Simulation summary

At the r2SCAN level, neutral V(B) in In4GaB2As7 (Imm2) (periodic cell with 28 atoms) shows an average outward displacement of the defect's nearest neighbors of -0.213 Å and a displacement d_max of the most displaced host atom of 1.731 Å.

According to PBEsol, MgSc2Ge2 (P4/mbm) has a heat of formation of -0.76 eV atom⁻¹.

At the HSE06 level, MgCu2SiTe2S2 (Pmn21) shows a cell volume per atom of 23.0 Å³/atom.

According to LDA, the (100) surface of ZrTi2In5 (I4/mmm) (10.6 Å film) (remark: doubtful: it includes the strain energy of another functional's geometry) has a specific surface energy of 1.45 J/m².

According to LDA, HgZnS2 (Pmn21) has an electron effective mass m* of 0.05 mₑ.

According to r2SCAN+SOC, the (0001) surface of Mg4IrCu2 (R-3m) (21.1 Å film) has an E_vac − E_F of 3.34 eV.

According to r2SCAN, PtCoNiCuRu4 (I4mm) (remark: doubtful) has a cell volume per atom of 12.9 Å³/atom.

According to PBEsol+D3(BJ), a (010)-oriented slab of Ga3PAs2 (thickness ≈ 10 Å, indexed as {10-10} in the underlying hexagonal cell, Sb substituted for the outermost As) (remark: doubtful: the gap is so narrow that the bands may be crossed or inverted) has a calculated bandgap of 0.09 eV.

According to PBEsol, Ta(Cr) in L12 CrPt3 (Pm-3m) (1/8 substitution) has a substitutional energy of -2.10 eV.

At the HSE06 level, Ni4Ga3Ge (R3) shows an electronic density of states near the Fermi level (within about 0.4 eV) of 0.206 states/eV per atom.

According to r2SCAN, LaYBC2 (I4mm) has a heat of formation of -0.52 eV atom⁻¹.

According to r2SCAN, K4Cu2AsSb (Amm2) has a lattice parameter a of 6.131 Å, a b of 10.30 Å and a c lattice constant of 7.650 Å.

According to r2SCAN, Ba2MgP2(100) surface (Cmc21) (6.6 Å thick) has an electron affinity of 2.78 eV.

At the LDA level, the (101) surface of Ti3Ir2Pd (P4/mmm) (11.1 Å film) shows an electronic density of states near the Fermi level (within about 0.2 eV) of 0.975 states/eV per atom.

According to PBEsol, Pd2Te3(10-11) surface (R-3c) (5.8 Å thick) has an electronic density of states near the Fermi level (within about 0.2 eV) of 0.666 states/eV per atom.

According to PBEsol+DMFT, Cd(V) in D022 VPt3 (I4/mmm) (1/8 substitution) has a largest persistent d-electron local moment in the paramagnet of 0.654 μ_B and a largest equal-time local magnetic moment of any d shell of 1.988 μ_B.

According to PBEsol, Au2Sn3(10-11) surface (R-3c) (11.7 Å thick) has a specific surface energy of 0.52 J/m².

According to r2SCAN, a (110)-oriented slab of TiNb (approximately 14 Å thick, with Zn on the outermost Nb sites) has an electronic density of states near the Fermi level (within about 0.2 eV) of 1.457 states/eV per atom.

At the r2SCAN+SOC level, a neutral Al-on-Y antisite in Y2NiAl8 (P4/mmm) (33-atom cell, from the pure elements) shows an energy of formation of 2.81 eV.

At the MACE-MPA-0 (machine-learned potential) level, ZrTa2AlC4 (P1) shows a cell volume per atom of 11.4 Å³/atom.

At the WC level, the (110) surface of In3Te (Pnma) (8.8 Å film) shows an E_vac − E_F of 3.90 eV.

According to r2SCAN+SOC, vanadium substituting for W in TaWMo3 (I4mm) (1/5 substitution) has a substitutional energy of -0.27 eV.

At the r2SCAN level, La(Ca) in calcium-intercalated graphite (CaC6) (1/8 substitution) shows a lattice parameter a of 4.327 Å, a c lattice constant of 13.57 Å, a ⟨d_NN⟩ (dopant site, 12-fold coordination) of 2.742 Å and a relative variation of the volume per atom of 1.284 %.

At the PBEsol level, TaNb3Co8 (Imm2) shows an electronic density of states near the Fermi level (within about 0.4 eV) of 1.459 states/eV per atom, a spin polarization around the Fermi energy of -4.48 %, a maximum site-projected spin moment of 0.350 μ_B and a formation energy referenced to the P63/mmc phases of TaCo2 and NbCo2 of 0.086 meV per atom.